Crystal & Symmetry & System & Functional & Remark & Result \\
\hline
In-Zn-O in the amorphous phase (In:Zn at. ratio 5:1) & - & O atom (bonded to 3 In; 3.98 Å from the defect) at interstitial H (charge -1; as a hydroxyl; nearest metals Zn at 2.5 Å, In at 2.6 Å, In at 2.6 Å, In at 2.7 Å and In at 3.1 Å) & HSE06 on r2SCAN geometries & such values missed their lab check; a learned potential made the glass; it may ionize in a larger cell; metals trap two of the electrons, and in HSE06 such forms are almost never as stable as charge +1; includes a lasting rearrangement of the glass & C_Q(¹⁷O) 5.56 MHz \\
gas-phase protolysis Pt(CH3)2CpCl + HCl → Pt(CH3)CpCl2 + CH4 & - & - & r2SCAN-D4//ωB97X-D3(BJ) & the same calculation in ωB97M-V missed its lab check on transition metals' reaction enthalpies & Δ$_r$H(298 K) -51.9 kJ mol⁻¹ \\
reaction RhCp(CO)2* → Rh(cyclo[CCHCHCHCH])(CO)2* + H* on Rh(111) precovered with 5.7 CO per nm² & - & 1.57 nm² of surface per periodic cell & r2SCAN+rVV10//rev-vdW-DF2 & the same calculation in rev-vdW-DF2 missed its lab check on clean surfaces' barriers; a ligand is bound by another atom than usual; an adsorbate's ring lies on the surface, and has nearly left its metal; the barrier may be too high, as the path starts above the reactants' lowest state; the slab's lower magnetic state isn't used & transition-state energy relative to the separately adsorbed products 1.47 eV \\
NiGe & Pnma & MnP-type structure, axes b < a < c, in shear on (010) along [100], other stresses relaxed & PBEsol & - & Cauchy shear stress at 21% shear strain 2.75 GPa \\
ordered ZnSe$_{0.25}$S$_{0.75}$ & P-43m & As in an interstitial position (As$_\text{i}$), chemically ordered alloy & HSE06 & a lower state may be missing; this method missed its lab check & lowest stable net charge -1 e \\
thermal ALD of Pt on Pt(111) from Pt(CH3)3Cp, then O2, then NH3 & - & doses: 10 Pa for 2 s then 100 Pa for 10 s then 100 Pa for 10 s, with 5 s purges & a mean-field microkinetic model on rev-vdW-DF2 (worse than guessing on published processes) & this model missed its lab check; the precursor already loosens a ligand as it lands; the model has no sink for the precursor's carbon, so any that stays limits growth; self-limited growth & net Pt growth per cycle at 300 °C 2.2 atoms/nm²; net Pt growth per cycle at 400 °C 2.2 atoms/nm² \\
SiHCl3 adsorbed on Si-terminated TaSi2(10-12) precovered with 3.9 N(CH3)2 per nm² & - & 1.53 nm² cell & rev-vdW-DF2 & this method missed its lab check on clean surfaces & energy of adsorption (negative = exothermic) -0.34 eV \\
In-Ga-O in the amorphous phase (In:Ga at. ratio 2:1) & - & O atom (bonded to 3 In; 3.80 Å from the defect) at an O vacancy holding two H (charge 0; as two H on metals; the missing O was bonded to 2 In and 1 Ga; nearest metals Ga at 1.9 Å, In at 2.0 Å, In at 2.1 Å, In at 3.4 Å and In at 3.8 Å) & LAK on r2SCAN geometries & such values missed their lab check; a learned potential made the glass; the structure isn't a minimum in HSE06; includes a lasting rearrangement of the glass & C_Q(¹⁷O) 5.07 MHz \\
SiO$_2$/4H-SiC(1-100) & - & C atom (bonded to 4 Si at 1.87 to 1.89 Å; 3.2 Å from the defect's centre; 3.7 Å into the 4H-SiC from the interface) at a C vacancy (charge 0; 5.6 Å into the 4H-SiC from the interface) in a stack & HSE06 & one small model of the interface & C IAO charge (ground state) -1.06 e \\
beta-N$_4$Si$_3$ & P6$_3$/m & Al–H complex (Al$_\text{Si}$–H$_\text{i}$), spin-polarized, total moment 0 μB at charge state 0 and 1 μB at charge state -1, not the lowest-energy structure but a metastable one at charge state 0 & DD-r2SCAN & a lower electronic state was found; one charge is never the lowest (negative U); one vibration describes it poorly; from an extrapolated curve; such barriers missed their lab check, and real ones can be far lower & classical electron-capture energy barrier from the crossing of the configuration-coordinate curves, initial charge 0 0.07 eV \\
B$_2$Zr & P6/mmm & Hf diffusion by exchange with a vacancy, occupying the Zr lattice site, associated with a missing Zr atom & r2SCAN & - & net Bader charge of the Hf atom in the transition state 1.69 e; magnetic moment of Hf at the transition state 0 μB; relaxation volume ΔV$_{rel}$ at the transition state 1.7 Å³; minimum Hf-B distance at the transition state 2.24 Å; minimum Hf-Zr distance at the transition state 2.81 Å \\
zinc-blende SiGe & F-43m & B on Ge's site next to P on Si's site, an ordered alloy, charge 0, C3v symmetry, local vibrational mode: the highest of 5, 2-fold degenerate & HSE06 at r2SCAN's lattice & - & vibrational wavenumber in the harmonic approximation using a cell with 64 sites and a single k point 610 cm^-1 \\
rhombohedral AlLaO$_3$ & - & substitutional Pd impurity at the La site (Pd$_\text{La}$) & HSE06 & - & highest thermodynamically stable charge state 1 e; lowest stable net charge -3 e \\
amorphous In-Ga oxide (In:Ga = 1:5) & - & O atom (bonded to 1 In and 2 Ga; 2.72 Å from the defect) at an O vacancy (charge 0; the missing O was bonded to 1 In and 2 Ga; nearest metals Ga at 1.6 Å, Ga at 2.1 Å, In at 2.2 Å, Ga at 3.0 Å and Ga at 3.3 Å) & HSE06 on r2SCAN geometries & such values missed their lab check; a learned potential made the glass & C_Q(¹⁷O) -4.64 MHz \\
CZr & Fm-3m & substitutional Ta impurity at the Zr site (Ta$_\text{Zr}$) & r2SCAN & - & Ta Bader charge 2.06 e; magnetic moment on the Ta atom 0 μB; relaxation volume -4.7 Å³; d$_{min}$(Ta-C) 2.28 Å \\
interstitial F atom beneath the θ-CuAl$_2$(001) surface with Al termination & - & most stable subsurface site within 2.15 Å of the surface, 1.4 F per nm² & RPBE on rescaled rev-vdW-DF2 geometries & the same calculation in rev-vdW-DF2 missed its lab check on pure metals; reference state: not fully relaxed & energy difference ΔE with respect to F at the surface adsorption site 1.74 eV \\
interstitial Co atom in normal-density a-SiO$_2$ generated by bond switching & - & charge state q = +3, electron chemical potential at midgap, average over the cells' most stable sites & r2SCAN+rVV10 on r2SCAN geometries & not checked against measurements; the glass is a bond-switching model; charge or spin leaves the guest in some cells & formation energy in the Co-rich limit (bulk Co reference) 8.39 eV; solution energy relative to a free cobalt atom 3.50 eV \\
In-Zn-O in the amorphous phase (In:Zn at. ratio 2:1) & - & O atom (bonded to 2 In and 2 Zn; 2.79 Å from the defect) at an O vacancy (charge 0; the missing O was bonded to 3 In; nearest metals In at 1.6 Å, In at 2.0 Å, In at 2.1 Å, Zn at 3.6 Å and Zn at 3.6 Å) & HSE06 on r2SCAN geometries & such values missed their lab check; a learned potential made the glass; the sign means little, as η is near 1 & C_Q(¹⁷O) 1.91 MHz \\
4H-CSi & P6$_3$mc & complex formed by a substitutional S impurity at the C site and a substitutional vanadium impurity at the Si site, 4H polytype, charge 0, spin 3/2, on the quasi-cubic site of C and the quasi-cubic site of Si, about Cs symmetry, nucleus: C with 3 Si at 1.81 to 1.83 Å and 1 V at 2.04 Å, 2.04 Å from the atom with the most spin, mean of 2 alike & r2SCAN on HSE06 geometries & - & net unpaired spin inside the atomic Voronoi polyhedron 0.043 electrons \\
AlNi$_3$ & Pm-3m & randomly distributed Al vacancies, 48% Al-site defects, equivalent to 12.0 in every 100 lattice sites, spins initialized ferromagnetically & LDA on PBEsol geometries & any ferromagnetism of this host is weak, and may not be real; the lattice partly rebuilt itself on relaxing; a cell changed shape, which a film might not allow & N(E$_F$) 1.4 states/(eV atom) \\
aqueous-phase HF attack that cleaves the In–O bond of the In-silicate model cluster In(OH)$_2$(H$_2$O)-OSi(OH)$_3$ & - & extra explicit waters: 3, etchant: 1 M, path: new group binds to the metal first & r2SCAN-D4/SMD//B3LYP-D4 & this method missed its lab check; includes the metal's uptake of water; the metal may hold too few waters; forms with a further bridge, which can be much lower, were left out & relative free energy of the product complex (PC) at 25 °C, with the sum of the isolated reactants set to zero -57.8 kJ mol⁻¹ \\
θ-Al2O3 & C2/m & F on O's site next to F on O's site, charge +1, spin 1/2, on the O site with 3 Al at a mean 1.83 Å and the O site with 3 Al at a mean 1.79 Å, about C1 symmetry, nucleus: F with 3 Al at 1.84 to 1.98 Å, part of the defect, 1.9 Å from the atom with the most spin & r2SCAN on HSE06 geometries & this charge is never the stable one; in a test radical the isotropic part was over 25% off the all-electron value & ¹⁹F isotropic hyperfine interaction A$_{iso}$ 1615 MHz; anisotropic ¹⁹F hyperfine constant b (A∥ = a + 2b) 121 MHz \\
borophosphosilicate glass (BPSG) with 3 B and 2 P atoms per 14 Si atoms (Si$_{28}$B$_6$P$_4$O$_{75}$ cell) & - & reaction P=O + H2 → P(H)-OH of one molecule with one P=O bond, at one 1.46 Å bond picked for a low transition state, with the attacked P bonded to O at 1.46, O at 1.56, O at 1.57 and O at 1.58 Å, and the double bond's O to 1 P, with the molecule beside it, before it reacts & r2SCAN+rVV10 & the glass is a bond-switching model & distance between the attacked P and the O of the double bond 1.46 Å; distance of the molecule's attacking hydrogen atom from the attacked phosphorus atom 3.33 Å; H(attacking)–H(transferred) distance 0.74 Å; double-bond O···transferred H distance 2.44 Å \\
In-Zn-O in the amorphous phase (In:Zn at. ratio 1:2) & - & Zn atom (bonded to 4 O; 3.78 Å from the defect) at two interstitial H from a split H2 (charge 0; as one H on metal and a hydroxyl; the metals nearest to either H are Zn at 1.6 Å, Zn at 2.4 Å, Zn at 2.4 Å, Zn at 2.5 Å and In at 2.6 Å) & HSE06 on r2SCAN geometries & such values missed their lab check; a learned potential made the glass & ⁶⁷Zn C_Q 36.7 MHz \\